Simulation summary

compound	symmetry	lab value	theory	remark	result
HfZrAu10Ag4	Cmmm	-	DFT (PBEsol)	-	theoretical density 16.02 g cm⁻³; avg. NN distance rNN 2.856 angstrom; a 5.940 angstrom; unit cell dimension b 15.68 angstrom; c 5.943 angstrom; mean bond length at the Zr site for 12-fold coordination 2.909 angstrom
CsAgRuBrCl5	P1	-	DFT (PBEsol)	-	theoretical density 3.486 g cm⁻³; avg. NN distance rNN 2.488 angstrom; a 6.496 angstrom; unit cell dimension b 6.660 angstrom; c 7.578 angstrom; average nearest-neighbor distance for chlorine atoms 2.318 angstrom
Ba4ZnCuH12	Cmmm	-	r2SCAN meta-GGA	-	theoretical density 4.706 g cm⁻³; avg. NN distance rNN 2.127 angstrom; a 5.736 angstrom; unit cell dimension b 14.81 angstrom; c 5.736 angstrom; mean bond length at the Cu site for 2-fold coordination 1.577 angstrom
Sc2IrNi2Pt	C2/m	-	r2SCAN meta-GGA	-	theoretical density 10.89 g cm⁻³; avg. NN distance rNN 2.601 angstrom; a 8.802 angstrom; unit cell dimension b 4.833 angstrom; c 5.327 angstrom; angle β between the conventional lattice vectors a and c 126.8 deg
CsVAsPS7	P1	-	HSE06 hybrid DFT	-	theoretical density 2.803 g cm⁻³; avg. NN distance rNN 2.257 angstrom; a 6.525 angstrom; unit cell dimension b 6.645 angstrom; c 7.127 angstrom; mean bond length at the P site for 4-fold coordination 2.039 angstrom
KNa2Pb2Cl8	P-1	-	r2SCAN meta-GGA	-	theoretical density 3.294 g cm⁻³; avg. NN distance rNN 2.782 angstrom; a 7.888 angstrom; unit cell dimension b 7.927 angstrom; c 7.991 angstrom; mean bond length at the K site for 6-fold coordination 3.047 angstrom
Fe2Co4Pd3Pt3	Cm	-	DFT (PBEsol)	-	theoretical density 13.25 g cm⁻³; avg. NN distance rNN 2.497 angstrom; a 25.68 angstrom; unit cell dimension b 2.669 angstrom; c 4.644 angstrom; angle β between the conventional lattice vectors a and c 99.76 deg
K4IBrCl2F4	Amm2	-	HSE06 hybrid DFT	-	theoretical density 2.794 g cm⁻³; avg. NN distance rNN 2.442 angstrom; a 5.413 angstrom; unit cell dimension b 5.419 angstrom; c 20.67 angstrom; mean bond length at the Br site for 2-fold coordination 2.237 angstrom
TiWCoRu5Al4	Pmm2	-	r2SCAN meta-GGA	-	theoretical density 9.238 g cm⁻³; avg. NN distance rNN 2.559 angstrom; a 3.031 angstrom; unit cell dimension b 4.246 angstrom; c 12.62 angstrom; mean bond length at the Ru site for 8-fold coordination 2.606 angstrom
V3Te2Se4	Cm	-	r²SCAN+D3(BJ)	-	theoretical density 6.282 g cm⁻³; avg. NN distance rNN 2.470 angstrom; a 13.79 angstrom; unit cell dimension b 3.398 angstrom; c 8.772 angstrom; angle β between the conventional lattice vectors a and c 111.3 deg
Ru2Ni3Pt5Pd2	Imm2	-	DFT (PBEsol)	-	theoretical density 15.96 g cm⁻³; avg. NN distance rNN 2.637 angstrom; a 3.751 angstrom; unit cell dimension b 3.792 angstrom; c 22.91 angstrom; mean bond length at the Pt site for 12-fold coordination 2.682 angstrom
Zn4Ge4TeSe3	P3m1	-	DFT (PBEsol)	-	theoretical density 6.418 g cm⁻³; avg. NN distance rNN 2.636 angstrom; a 7.498 angstrom; c 4.871 angstrom; mean bond length at the Te site for 6-fold coordination 2.806 angstrom; mean bond length at the Se site for 6-fold coordination 2.698 angstrom
Zr2CoNi3Ge3	Amm2	-	r2SCAN meta-GGA	-	theoretical density 8.280 g cm⁻³; avg. NN distance rNN 2.469 angstrom; a 3.928 angstrom; unit cell dimension b 9.991 angstrom; c 6.493 angstrom; mean bond length at the Ni site for 10-fold coordination 2.627 angstrom
Hf2VGe2	P4/mbm	-	r2SCAN meta-GGA	-	theoretical density 10.70 g cm⁻³; avg. NN distance rNN 2.594 angstrom; a 6.713 angstrom; c 3.809 angstrom; mean bond length at the V site for 4-fold coordination 2.620 angstrom
Ac2La4O8IBr	I4/mmm	-	HSE06 hybrid DFT	-	theoretical density 6.527 g cm⁻³; avg. NN distance rNN 2.528 angstrom; a 5.890 angstrom; c 19.72 angstrom; mean bond length at the I site for 20-fold coordination 3.935 angstrom; mean bond length at the Br site for 20-fold coordination 3.935 angstrom
RbTl4AgO2S	P4/mmm	-	r2SCAN meta-GGA	-	theoretical density 6.899 g cm⁻³; avg. NN distance rNN 2.546 angstrom; a 5.138 angstrom; c 9.799 angstrom; mean bond length at the Rb site for 2-fold coordination 2.881 angstrom; mean bond length at the Tl site for 2-fold coordination 2.624 angstrom
YCoNi3Sn6	Cm	-	r2SCAN meta-GGA	-	theoretical density 8.133 g cm⁻³; avg. NN distance rNN 2.568 angstrom; a 9.359 angstrom; unit cell dimension b 9.479 angstrom; c 6.674 angstrom; angle β between the conventional lattice vectors a and c 134.4 deg
TaNb3Ir8	P1	-	r2SCAN meta-GGA	-	theoretical density 17.97 g cm⁻³; avg. NN distance rNN 2.717 angstrom; a 4.815 angstrom; unit cell dimension b 6.344 angstrom; c 6.797 angstrom; mean bond length at the Ta site for 12-fold coordination 2.810 angstrom
Ti4TlIn3Sn4	Cm	-	r2SCAN meta-GGA	-	theoretical density 8.020 g cm⁻³; avg. NN distance rNN 2.902 angstrom; a 8.182 angstrom; unit cell dimension b 8.221 angstrom; c 7.754 angstrom; angle β between the conventional lattice vectors a and c 105.2 deg
Hf4Ni7PdSn4	P-43m	-	r2SCAN meta-GGA	-	theoretical density 11.46 g cm⁻³; avg. NN distance rNN 2.695 angstrom; a 6.275 angstrom; mean bond length at the Pd site for 8-fold coordination 2.760 angstrom; mean bond length at the Ni site for 8-fold coordination 2.711 angstrom
Li4TaNbV2S8	Imm2	-	r2SCAN meta-GGA	-	theoretical density 4.539 g cm⁻³; avg. NN distance rNN 2.459 angstrom; a 3.308 angstrom; unit cell dimension b 25.49 angstrom; c 5.728 angstrom; mean bond length at the Nb site for 6-fold coordination 2.488 angstrom
Zr2Ir2AlGa3	Cm	-	r2SCAN meta-GGA	-	theoretical density 9.981 g cm⁻³; avg. NN distance rNN 2.591 angstrom; a 9.735 angstrom; unit cell dimension b 4.208 angstrom; c 6.523 angstrom; angle β between the conventional lattice vectors a and c 90.33 deg
Ti2Mn2VFeAl2	P-4m2	-	r2SCAN meta-GGA	doubtful	theoretical density 5.344 g cm⁻³; avg. NN distance rNN 2.632 angstrom; mean bond length at the Fe site for 8-fold coordination 2.630 angstrom; mean bond length at the V site for 8-fold coordination 2.659 angstrom
LiMn3Pt4Sn4	P-43m	-	r2SCAN meta-GGA	-	theoretical density 9.922 g cm⁻³; avg. NN distance rNN 2.675 angstrom; a 6.204 angstrom; mean bond length at the Li site for 4-fold coordination 2.723 angstrom; mean bond length at the Mn site for 4-fold coordination 2.675 angstrom
Ba3FeTaNbO9	P3m1	-	DFT (PBEsol)	-	theoretical density 7.323 g cm⁻³; avg. NN distance rNN 2.157 angstrom; a 5.737 angstrom; c 7.046 angstrom; mean bond length at the Ta site for 6-fold coordination 2.000 angstrom; mean bond length at the Nb site for 6-fold coordination 2.008 angstrom
Ni3Sn2Bi	Cmcm	-	r2SCAN meta-GGA	-	theoretical density 9.742 g cm⁻³; avg. NN distance rNN 2.572 angstrom; a 12.04 angstrom; unit cell dimension b 6.934 angstrom; c 5.082 angstrom; mean bond length at the Bi site for 6-fold coordination 2.663 angstrom
B1 baria	-	density 5.992 g/cm³ (cubic, single crystal, 298 K), a = 5.539 Å (NaCl type, 298 K)	HSE06+D3	-	theoretical density 6.091 g cm⁻³; avg. NN distance rNN 2.755 angstrom; a 5.509 angstrom; mean bond length at the Ba site for 4-fold coordination 2.755 angstrom
MgIn2S2Te2	C2	-	HSE06 hybrid DFT	-	theoretical density 4.388 g cm⁻³; avg. NN distance rNN 2.568 angstrom; a 8.394 angstrom; unit cell dimension b 11.70 angstrom; c 5.997 angstrom; angle β between the conventional lattice vectors a and c 132.6 deg
In3SbTe6	Pm	-	r²SCAN+D3(BJ)	-	theoretical density 6.410 g cm⁻³; avg. NN distance rNN 2.897 angstrom; a 7.361 angstrom; unit cell dimension b 4.267 angstrom; c 10.51 angstrom; angle β between the conventional lattice vectors a and c 104.8 deg
ZnCd3SSeTe2	Pm	-	DFT (PBEsol)	-	theoretical density 5.579 g cm⁻³; avg. NN distance rNN 2.555 angstrom; a 7.456 angstrom; unit cell dimension b 4.345 angstrom; c 7.491 angstrom; angle β between the conventional lattice vectors a and c 109.4 deg
ZrTi2Pd5	Imm2	-	r2SCAN meta-GGA	-	theoretical density 9.264 g cm⁻³; avg. NN distance rNN 2.690 angstrom; a 4.728 angstrom; unit cell dimension b 4.731 angstrom; c 23.05 angstrom; mean bond length at the Ti site for 14-fold coordination 2.948 angstrom
V2ZrCrN4	Pmmm	-	r2SCAN meta-GGA	-	theoretical density 6.271 g cm⁻³; avg. NN distance rNN 2.107 angstrom; a 3.045 angstrom; unit cell dimension b 4.383 angstrom; c 5.975 angstrom; mean bond length at the V site for 6-fold coordination 2.153 angstrom